Q: What does r²SCAN give for Ca2MnAs2 (Cmc21)?
A: The largest atomic magnetic moment is 4.04 Bohr magnetons, the μ0M is 0.00 T and the min(E_non-FM) − EFM is -113 meV per magnetic atom.

Q: What does GGA-PBEsol give for Al₂LiPd (#225)?
A: The Allen–Dynes logarithmic average frequency is 22.4 meV and the electron–phonon coupling constant times mean square phonon energy is 240 meV².